With r2SCAN, we obtain for the zinc-blende phase of Al0.67Sc0.33N in which calcium substitutes for 4.17% of the cations and oxygen for 4.17% of the anions (stress-free, one quasi-random Al30Sc16Ca2N46O2 cell) (remark: not checked against measurements) a cell length a of 4.569 Å.

Calculations on the gas-phase protolysis Si(CH3)3(N(CH3)2) + N2H4 → Si(CH3)2(N(CH3)2)(NHNH2) + CH4 with r2SCAN-D4//ωB97X-D3(BJ) yield a ΔrH(298 K) of -74.0 kJ mol⁻¹.